[RPBE] PdNiGe2(100) surface in Pmn21, 5.3 Å film: density of electronic states g(E) within roughly 0.4 eV on either side of the Fermi level = 0.494 states/eV per atom
[r²SCAN+rVV10] TaMoSe3Te in P3m1, neutral Se self-interstitial, 24-atom cell (remark: doubtful: the cells may differ in a second way, such as a distortion that only some of them made, so their differences needn't come from the stated change): density of electronic states g(E) within roughly 0.4 eV on either side of the Fermi level = 0.320 states/eV per atom
[GFN1-xTB (tight binding)] MoSi3C4 in P3m1, neutral vacant C site (site 1 of 4), 32-atom cell: density of electronic states g(E) within roughly 0.4 eV on either side of the Fermi level = 0.390 states/eV per atom
[DFT (r2SCAN)] cubic Ti3Sb, neutral vacant Sb site, 32-atom cell (remark: doubtful: the average over energy may be far from the value at the Fermi level itself, and can even change the other way): density of electronic states g(E) within roughly 0.4 eV on either side of the Fermi level = 1.421 states/eV per atom
[DFT (r2SCAN)] CuBiOTe in P4/nmm, Pb incorporated on the Cu sublattice, 1 in 8: density of electronic states g(E) within roughly 0.4 eV on either side of the Fermi level = 0.148 states/eV per atom
[DFT (r2SCAN)] palladium monosilicide (PdSi) in P213, Sn incorporated on the Si sublattice, 1 in 16: density of electronic states g(E) within roughly 0.4 eV on either side of the Fermi level = 0.355 states/eV per atom
[DFT-PBE] WC-type niobium nitride in P-6m2: density of electronic states g(E) within roughly 0.4 eV on either side of the Fermi level = 0.127 states/eV per atom
[PBE+D3(BJ)] TiSSe in P3m1: density of electronic states g(E) within roughly 0.4 eV on either side of the Fermi level = 0.283 states/eV per atom
[LAK] CoNiAl2 in Imm2: density of electronic states g(E) within roughly 0.4 eV on either side of the Fermi level = 0.271 states/eV per atom, spin polarisation of the electronic states near the Fermi level = 16.01 %, largest on-site spin moment = 1.178 μB
[DFT (r2SCAN)] MoAlB MAB phase in Cmcm, W substituting for Mo, 5.56% W: density of electronic states g(E) within roughly 0.4 eV on either side of the Fermi level = 0.203 states/eV per atom
[vdW-DF-C09] tungsten phosphide (WP) in P-6m2, S incorporated on the P sublattice, 25% S: density of electronic states g(E) within roughly 0.4 eV on either side of the Fermi level = 0.381 states/eV per atom
[r²SCAN+D3(BJ)] 1T-titanium disulfide in P-3m1, Bi incorporated on the Ti sublattice, 1 in 9 (remark: doubtful): density of electronic states g(E) within roughly 0.4 eV on either side of the Fermi level = 0.180 states/eV per atom